[HSE06 hybrid DFT] Al₅In₂As₅P₂ (R3m, No. 160): calculated band-gap energy = 1.59 eV